First-principles data

1. monoclinic hafnium dioxide, Ti_Hf–C_O, charge +4, at a 3-fold site of O, C1 symmetry, local vibrational mode: the 2nd highest of 3, mainly a stretch of O-C: HSE06 at r²SCAN's lattice (remark: its lab check passed, but had no case like this) harmonic wavenumber 1211 cm-1
2. low quartz (silicon(IV) oxide), Cu_i–B_Si, charge 0, C1 symmetry, local vibrational mode: the 3rd highest of 4, mostly of atoms other than the defect's B, in a phonon gap: RPBE at r²SCAN's lattice (remark: its lab check passed, but had no case like this) harmonic wavenumber 905 cm-1
3. otherwise hydrogen-covered silicon (110) face, band of the symmetric As-H stretch of AsH2 bonded to Si (mixed with the Si-H stretch of SiH bonded to three Si; one mode per cell) at the reacting site after the step AsH3(g) → AsH2* + H* (at two bonded surface atoms (bare Si and bare Si)), 1.3 nm² cell: rev-vdW-DF2 (remark: the product may have lower forms) harmonic wavenumber 2078 cm-1
4. β-Si3N4(0001) with 6.0 NH2 and 6.0 NH per nm², band of the scissor of NH2 bonded to Si (6 modes per cell) at the reacting site after the step N-MoF5* + NH3 → N-MoF4(NH2)* + HF (earlier: MoF6 binds at N-H and loses F as HF; one surface proton had also moved), 1.5 nm² cell: PBEsol (remark: such values missed their lab check in r2SCAN+rVV10; the product may have lower forms) harmonic wavenumber (intensity-weighted mean) 1499 cm-1